At the HSE06 on r²SCAN geometries level, an O atom (bonded to 2 In, 1 Ga and 1 Zn; 3.73 Å from the defect) at interstitial H (charge -1; as a hydroxyl; nearest metals In at 2.5 Å, Ga at 2.6 Å, In at 2.8 Å, In at 2.8 Å and Zn at 2.9 Å) in a-InGaZnO4 at a low density of 5.53 g/cm³ (remark: such values missed their lab check; a learned potential made the glass; it may ionize in a larger cell; metals trap two of the electrons, and in HSE06 such forms are almost never as stable as charge +1) shows a ¹⁷O quadrupole coupling constant (C_Q) of 4.93 MHz.